DFT results

Calculations on CuPtO2 (Pmna, no. 53) with r²SCAN+U yield a K0 of 183 GPa.

With r2SCAN, we obtain for Si2As11 (P2/m, no. 10) an ε∞ (r2SCAN) of 13.30.

Calculations on YSi3O (P-3m1, no. 164) with r²SCAN+rVV10 yield an atomic volume of 18.2 Å3/atom.

Calculations on NiNb2O6 (nickel niobate) (Pbcn, no. 60) with r²SCAN+U yield a theoretical density of 5.61 g/cc and an energy relative to the most stable decomposition products of -41 meV/atom.

With AMSET without the carriers' screening of phonons (r²SCAN's bands fitted to HSE06's, with spin-orbit coupling), we obtain for Mg2HgZnSb4 (P21, no. 4) (temperature: 600, bands: hse06, carriers: electrons, doping: 19) an AMSET-calculated electron mobility μe at 600 K of 102 cm² V⁻¹ s⁻¹, a μe (AMSET, 600 K, second-best axis) of 91 cm² V⁻¹ s⁻¹, a polar optical phonon (POP) fraction of intrinsic electron scattering at 600 K of 95 %, a Fröhlich scattering rate for electrons in the pristine material at 600 K of 52.8 per ps, an AMSET carrier mobility at an n-type doping level of 10¹⁹ cm⁻³ and T = 600 K of 93 cm² V⁻¹ s⁻¹ and an AMSET n-type conductivity at 600 K for n = 10¹⁹ cm⁻³ of 150 S/cm.

Calculations on YAuO2 (R-3m) with r²SCANh yield a magnetic moment of 0.00 Bohr magnetons per atom.

Calculations on Ag2InIrO4 (P-31m) (temperature: 300, grain: 50) with r2SCAN yield a lattice thermal conductivity along the c axis at room temperature (BTE, r2SCAN) of 14.83 W/m-K and a r2SCAN lattice thermal conductivity for 50 nm grains normalized to the bulk value at room temperature of 41 %.

With r2SCAN, we obtain for the (13-41) ZrNb6 surface (R-3, no. 148) a surface energy per unit area of 2.22 J m⁻².